Compound & Space group & Case & Functional & Remark & Result \\
\hline
Ni$_2$Al$_3$ & P-3m1, No. 164 & Ta diffusing by the vacancy mechanism, substitutional on the Al site, paired with V_Al & PBEsol on r²SCAN geometries & not checked against measurements; activation energies built on it missed their lab check & migration energy in the (001) plane 0.87 eV; upper bound on the migration barrier for three-dimensional diffusion 1.04 eV; maximum saddle-point energy of the dopant-moving jumps, with the lowest dopant–vacancy pair as zero 0.87 eV \\
zincblende BN & - & H at the N position (H$_{N}$), RTA at T = 300 K, 1×10²⁰ cm⁻³ neutral defects, H displaced from the lattice site after relaxation & PBEsol (partly with r²SCAN force constants) + T-matrix and Boltzmann transport & the same calculation in r2SCAN missed its lab check; from a small supercell, whose images affect the defect strongly; rough, as a distortion around the defect is nearly unstable & phonon frequency f_50 at 50% of the accumulated κ$_{ph}$ 6.4 THz; MFP below which phonons contribute 50% of the lattice thermal conductivity 150 nm \\
a shorted capacitor of polar (Pca21) ZrO2 (001) between Mo(110) electrodes & - & 8 cation planes thick, bcc Mo strained to fit the film, abrupt single-domain model, polarization counted from cubic fluorite, with 1/2 O removed for each outermost cation at its top interface, polarized toward the top interface, at the interface that the polarization points away from & r²SCAN+rVV10 & not checked against measurements & interfacial O–Mo contact density (O in the film, Mo in the electrode) 18.8 per nm²; closest O(film)···Mo(electrode) contact 2.07 angstrom; average O–Mo contact length (O in the film, Mo in the electrode) 2.18 angstrom; interfacial Zr–Mo contact density (Zr in the film, Mo in the electrode) 27.5 per nm²; closest Zr(film)···Mo(electrode) contact 2.93 angstrom; average Zr–Mo contact length (Zr in the film, Mo in the electrode) 3.43 angstrom \\
intralayer interstitial Mo_i in unsupported monolayer MoSi$_2$N$_4$ & - & - & r²SCAN+rVV10 & the same atoms are lower as another defect; not checked against measurements & binding energy of the free neutral atom to the sheet (positive if bound) -2.47 eV \\
a Si vacancy near the interface of Si3N4 on Si(111) & - & 7.0 Å into the Si from interface 1, at a site bonded to 4 Si & r2SCAN & one site in one model; one charge is only metastable; the same calculation in HSE06 missed its lab check & +2/+1 CTL with respect to the VBM of Si -0.34 eV; +1/0 CTL with respect to the VBM of Si -0.20 eV \\
F-decorated V_O near the interface between the (001) face of monoclinic HfO$_2$ and amorphous SiO$_2$ & - & 0.2 Å from interface 1, on the monoclinic HfO$_2$ side & r2SCAN & one site in one model; the defect moves or rebonds away from this site; includes a wider rearrangement of the stack; its depth differs with its charge; the same calculation in HSE06 missed its lab check & defect level (+1/-1) measured from the valence band edge of monoclinic HfO$_2$ 3.63 eV \\
bare hexagonal La2O3(0001) & - & C atom (in C3H9Si; bonded to 3 H and Si; one of 3 alike) of reacted SiHMe3 (split into C3H9Si (on O) and H (on La)), coverage 0.83 per nm² & r²SCAN on r²SCAN+rVV10 geometries & other products may be lower & ground-state Bader charge of C -0.77 e; CLS_max − CLS_min for C 1s over like atoms (initial state) 0.15 eV \\
MoP & P-6m2, No. 187 & self-supporting film (orientation (0001), thickness 1.11 nm), 7 atomic layers thick, Mo-terminated top and bottom, top side covered with 5.5 ordered Cl adatoms per nm² & RPBE on rescaled r²SCAN geometries & not checked against measurements; the adsorbed atoms are so close that they probably repel and overlap & chlorine adsorption energy ΔE$_{ads}$ per adatom (referenced to ½ Cl$_2$, negative if favorable, without zero-point correction) -2.73 eV \\
clean VN(100) surface & - & A = 0.67 nm² per surface cell & rev-vdW-DF2//r²SCAN+rVV10 & its electronic state is in doubt & work function 4.04 eV \\
α-quartz SiO$_2$ & - & Ge–Sn defect pair (Ge$_{Si}$–Sn$_{Si}$), total magnetic moment 0 μB for q = 0 and 1 μB for q = -1 & r2SCAN & the same atoms are lower as another defect; such energies were too low in their lab check & vertical optical emission energy, conduction band to defect, charge 0 before capture 0.13 eV; vertical optical ionization energy, electron to the conduction band, initial charge state -1 3.49 eV; vertical optical emission energy, defect to valence band, charge -1 before capture 3.12 eV; vertical absorption energy for exciting a valence band electron to the defect at charge 0 6.48 eV \\
zincblende ZnSe & - & B at the Se position (B$_{Se}$), 1 × 10^20 defects per cm^3, each with charge -1 and 2 unpaired electrons, no phonon scattering by free carriers & PBEsol (partly with r²SCAN force constants) + T-matrix and Boltzmann transport & the same calculation in r2SCAN missed its lab check on dopants that give free carriers; the defect's scattering is probably a little low; leaves out scattering by the defect's spin or reorientation; from a small supercell, whose images affect the defect strongly & relative lowering of the 300 K lattice thermal conductivity 25 %; defect-induced thermal resistivity at room temperature 18 m K/kW \\
Ta$_2$N & P-31m, No. 162 & Sb interstitial (Sb$_{i}$) & r2SCAN & - & partial charge on antimony from Bader analysis -0.96 e; atomic magnetic moment of antimony 0 Bohr magnetons; Ω$_{rel}$ 27.8 Å³; shortest Sb-Ta interatomic distance 2.50 angstrom; shortest Sb-N interatomic distance 3.17 angstrom \\